Calculated properties

- orthorhombic RuB$_{2}$, Si on the Ru site, 1 out of 8: TM (remark: doubtful: it includes the strain energy of another functional's geometry) substitution energy E$_{sub}$ 2.5 eV
- VRh$_{3}$ in Pm$\bar{3}$m: r2SCAN+SOC DOS near E$_{F}$ (about ±0.4 eV) 0.676 states/eV per atom
- Cd$_{3}$Zn$_{5}$Se$_{4}$Te$_{4}$ in Cm, Au on the Cd site (site 1 of 3), 1 out of 9: DFT-PBEsol calculated energy gap between occupied and unoccupied states 0.000 eV
- Na$_{2}$UO$_{3}$(010) surface in C2/m, 5.1 Å thick: DFT-PBEsol (remark: doubtful) workfunction 2.3 eV
- TaNb$_{3}$C$_{2}$N$_{2}$ in P$\bar{6}$m2, neutral Ta vacancy, pure-element reservoirs, 32-atom supercell: DFT (LDA) (remark: doubtful: it includes the strain energy of another functional's geometry) defect formation enthalpy ΔH$_{f}$ 5.1 eV
- LiLaC$_{2}$O$_{6}$ in C2/c, S on the O site (site 3 of 3), 1 out of 24: DFT (r2SCAN) (remark: doubtful: the cell isn't fully relaxed) calculated maximum gap around the Fermi energy 4.214 eV, calculated energy gap between occupied and unoccupied states 4.214 eV
- Y$_{2}$PtZn$_{3}$ in Pmm2, neutral Zn vacancy (next to 2 Pt and 1 Zn), pure-element reservoirs, 24-atom supercell: DFT-PBEsol defect formation enthalpy ΔH$_{f}$ 1.3 eV
- CuMnSeTe in Cm: DFT (r2SCAN) DOS near E$_{F}$ (about ±0.4 eV) 0.470 states/eV per atom, largest single-site spin moment (m$_{max}$) 4.161 Bohr magnetons